Q: What does r2SCAN+rVV10 give for a reconstructed fluorinated rutile TiO2(110) surface exposing terminal and bridging F, following replacement of 3.5 O per nm² with 2 F each (1.15 nm² surface cell) (remark: a rebuilt layer, which a real surface needn't reach; from a provisional projection; sensitive to the slab's thickness)?
A: The mean ICOHP of the intact back bonds to F, O before the modification (lifted surface Ti bonded to 2 F of the added atoms) is -3.52 eV and the mean ICOHP of the intact back bonds to F, O after the modification (lifted surface Ti bonded to 2 F of the added atoms) is -4.45 eV.